Calculated properties

1. BaCaMn₂O₅ (P4/mmm), neutral V_Mn defect, supercell size: 36 atoms: GGA-PBEsol (remark: not the ground state) DOS within ~0.4 eV of E_F 0.224 states/eV per atom, spin polarization near the Fermi level 60.81 %, net magnetic moment of the simulation cell (spin only) 25 Bohr magnetons, largest local magnetic moment (spin contribution) 3.259 Bohr magnetons